Simulation summary

| crystal | space group | system | functional | remark | substitution energy E_sub [eV] |
|---|---|---|---|---|---|
| GdNiAl₄Ge₂ (gadolinium nickel aluminum germanide) | #166 | substitutional Sn impurity at the Ge site, on 1 of 8 sublattice sites | HSE06 | doubtful: it includes the strain energy of another functional's geometry | 0.83 |
| Ba₃Hf₂ZrO₉ (barium hafnium zirconium oxide) | #164 | substitutional N impurity at the O site (next to 1 Hf and 1 Zr), on 1 of 18 sublattice sites | SevenNet-l3i5 (machine-learned potential) | - | 5.24 |